r²SCAN run on tungsten (space group #223), migration of the palladium interstitial (remark: not checked against measurements; activation energies built on it missed their lab check) finished: migration barrier (in all three dimensions) = 0.42 eV
ωB97X-D3(BJ) run on the reactant complex of the gas-phase ligand exchange Zr(N(CH3)2)4 + Zn(C2H5)2 → Zr(N(CH3)2)3(C2H5) + Zn(N(CH3)2)(C2H5), singlet finished: entropy at 298 K and 1 bar relative to the separated reactants = -199.8 J/(mol K), total Hirshfeld charge on the first reactant's atoms = 0.13 e
LAK on r2SCAN geometries run on a-In-Zn-O (cation ratio In:Zn = 2:1), O atom (bonded to 2 In and 2 Zn; 3.17 Å from the defect) at interstitial H (charge -1; as a hydroxyl; nearest metals Zn at 2.4 Å, Zn at 2.5 Å, In at 2.7 Å, In at 2.8 Å and In at 3.0 Å) (remark: such values missed their lab check; a learned potential made the glass; metals trap two of the electrons, and in HSE06 such forms are almost never as stable as charge +1; includes a lasting rearrangement of the glass) finished: quadrupole coupling C_Q of ¹⁷O = 1.98 MHz
rev-vdW-DF2 run on bare La2O3(0001) in its hexagonal polymorph, ordered monolayer of the thiol C6H6S (R-SH → RS* + H*, R = phenyl, H* on a surface anion), 4.99 molecules per nm², 2 per cell (remark: not checked against measurements; includes a rearrangement of the surface) finished: reaction energy per molecule (from the uncoated surface and the gas, negative if favourable) = -1.31 eV, reaction energy per area (from the uncoated surface and the gas, negative if favourable) = -6.6 eV/nm²
r2SCAN on HSE06 geometries run on α-Al2O3 (space group R-3c), Tc on Al's site, charge -1, spin 1/2, about C3 symmetry, nucleus: Al with 6 O at 1.85 to 2.00 Å, 3.54 Å from the atom with the most spin, mean of 3 alike finished: quadrupole coupling eQVzz/h of ²⁷Al = -5.80 MHz, net spin on the atom (in its Voronoi cell) = 0.001 electrons
r2SCAN+rVV10 run on a shorted capacitor of polar (Pca21) ZrO2 (001) between W(110) electrodes, 8 cation planes thick, bcc W strained to fit the film, abrupt single-domain model, polarization counted from cubic fluorite, with 1 O added for each outermost cation at its top interface, polarized toward the top interface (remark: not checked against measurements) finished: shift of the top interface's electron barrier from the stoichiometric interface's = -0.63 eV
r2SCAN with half a core hole run on underdense amorphous InGaZnO4 of density 5.24 g/cm³, O atom (of a hydroxyl; neighbours Ga at 1.86 Å (which has 4 O), Zn at 1.92 Å (4 O); H at 0.982 Å; 0.98 Å from the defect) at interstitial H (charge +1; as a hydroxyl; nearest metals Ga at 2.4 Å, Zn at 2.4 Å, In at 3.1 Å, Ga at 3.3 Å and Ga at 3.3 Å), 1 eV broadening, energy scale calibrated to ZnO's measured peak (remark: not checked against measurements; a learned potential made the glass) finished: peak cross-section of the O K-edge absorption (1st of 2 peaks) = 1.66 Mb, peak cross-section of the O K-edge absorption (2nd of 2 peaks) = 0.45 Mb
r2SCAN-D4/SMD//B3LYP-D4 run on the aqueous cleavage of the Ga-O bond of Ga(OH)2(H2O)-OSi(OH)3 (a cluster model of a silicate of Ga) by HF2⁻, 3 further explicit waters, etchant at 1 mol/L, a path on which the metal first binds the new group (remark: this method missed its lab check; includes the metal's uptake of water; the metal may hold too few waters; forms with a further bridge, which can be much lower, were left out) finished: Gibbs energy of the third transition state relative to the separated reactants (H transfer, 25 °C) = -36.7 kJ/mol
HSE06 on r2SCAN geometries run on amorphous Ga-Zn oxide (Ga:Zn = 2:1), O atom (bonded to 2 Ga and 1 Zn; 2.62 Å from the defect) at an O vacancy holding one H (charge +1; as H on metal; the missing O was bonded to 2 Ga and 1 Zn; nearest metals Ga at 1.6 Å, Zn at 2.4 Å, Ga at 2.4 Å, Ga at 3.1 Å and Ga at 3.1 Å) (remark: such values missed their lab check; a learned potential made the glass) finished: quadrupole coupling C_Q of ¹⁷O = 5.82 MHz
ωB97X-V run on the reactant complex of the gas-phase ligand exchange ReCl5 + SiH(CH3)3 → ReHCl4 + SiCl(CH3)3, triplet finished: Si-Cl distance (bond that the reaction forms) = 3.51 Å, Si-Cl Mayer bond order (bond that the reaction forms) = 0.02
HSE run on ordered Mg0.5Zn0.5Se (space group #115), palladium-for-magnesium substitution, an ordered alloy finished: emission width at 300 K (hole capture at charge -1) = 0.30 eV
optB88-vdW on rev-vdW-DF2 geometries run on clean rutile GeO2(110), ordered monolayer of the thiol C4H10S (R-SH → RS* + H*, R = butyl, H* on a surface anion), 4.2 molecules per nm², 3 per cell (remark: not checked against measurements; sensitive to the slab's thickness; not every molecule is bonded to the surface; protons moved, so the layer isn't quite the equation's product) finished: reaction energy per molecule (from the uncoated surface and the gas, negative if favourable) = -1.55 eV
GGA-PBEsol run on individual Ta atom on the (100) surface of Pd (remark: the adatom is metastable, as it's lower once it enters or rearranges the surface) finished: energy change on exchange with a surface atom = -1.439 eV
r2SCAN+rVV10//rev-vdW-DF2 run on reaction Co(tmeda)(C2H4)* → Co(tmeda)* + C2H4* on Co(0001), tmeda: tetramethylethylenediamine (remark: the same calculation in rev-vdW-DF2 missed its lab check; its magnetic state may differ from rev-vdW-DF2's; the top lies below the separated reactants or products) finished: activation barrier from the adsorbed reactant = -0.07 eV
RPBE//r2SCAN+rVV10 run on (100) HfF4, reaction Hf* + 4 F* + NH3(g) → Hf vacancy + HfF3(NH2)(g) + HF(g) at a top Hf atom (originally bonded to 6 F), 1.52 nm² cell (remark: r2SCAN+rVV10 missed its lab check on which materials etch) finished: overall reaction energy per atom removed = 1.99 eV
r²SCAN run on bixbyite In2O3 (space group Ia-3), Zn on In's site, on the In site with 6 O neighbours at a mean 2.19 Å, net spin 2 μB at charge +1 and 1 μB at charge 0 (remark: the same atoms are lower as another defect; the host also self-traps holes; such energies were too low in their lab check) finished: vertical photoionization energy (hole release from charge +1) = 0.37 eV